Calculated properties

| Compound | Space group | System | Functional | Remark | Result |
|---|---|---|---|---|---|
| ordered BiSbSe$_{1.5}$Te$_{1.5}$ | - | Sb$_{Te}^{0}$ center (6-fold site) in a sheet, 20-atom cell | TASK | - | calculated energy gap between occupied and unoccupied states 0.269 eV |
| ZrTi$_4$Ir | C2/m, no. 12 | Hf$_{Ti}$ center (13-fold site), 1 in 24 | r2SCAN | - | lattice parameter a 9.826 Å; b-axis length 4.542 Å; lattice constant c 5.594 Å; average bond length at the dopant site (13 nearest neighbors) 3.010 Å; relative change in volume per atom 0.810 % |
| Cu$_2$Al$_5$ | R$\bar{3}$m, no. 166 | In$_{Al}$ center (next to 12 Al), 1 in 35 | HSE06 | - | N(E) within ~0.4 eV of E$_F$ 0.293 states/eV per atom |
| B20 PdAl | - | Hf$_{Pd}$ center, 1 in 16 | PBEsol | - | N(E) within ~0.4 eV of E$_F$ 0.261 states/eV per atom |
| MgTi5Ni6 | C2/m | - | mBEEF | - | N(E) within ~0.4 eV of E$_F$ 0.906 states/eV per atom |
| B2BaBe2F2O6Zn | P-3 | neutral zinc-on-beryllium antisite defect (Zn_Be), 42-atom cell | optPBE-vdW | - | calculated widest band gap in the vicinity of the Fermi level 4.905 eV; calculated energy gap between occupied and unoccupied states 4.905 eV |
| Y$_3$GaSe$_2$ (010) | Immm, no. 71 | 14.4 Å film | optPBE-vdW | - | N(E) within ~0.2 eV of E$_F$ 0.296 states/eV per atom |
| AgAuSn (110) | F$\bar{4}$3m, no. 216 | 6.8 Å film | rVV10 | - | work function φ 4.62 eV |
| ZrZn$_3$ (0001) | P6$_3$/mmc, no. 194 | 4.3 Å film | HSE06 | doubtful | N(E) within ~0.2 eV of E$_F$ 0.609 states/eV per atom |
| Co$_3$NiSi$_2$ | Pmn2$_1$, no. 31 | Ir$_{Co}$ center (site 2 of 3), 1 in 12 | r2SCAN | - | lattice parameter a 3.719 Å; b-axis length 4.934 Å; lattice constant c 7.026 Å; average bond length at the dopant site (13 nearest neighbors) 2.568 Å; relative change in volume per atom 2.258 % |
| RuB | Immm | (010) surface, 9.8 Å film | r²SCAN+SOC | - | calculated band gap 0.00 eV |
| La$_2$Fe$_2$Al$_2$C | C2/m, no. 12 | K$_{La}$ center, 1 in 8 | vdW-DF3-opt2 | doubtful: it includes the strain energy of another functional's geometry | substitution energy E$_{sub}$ 2.83 eV |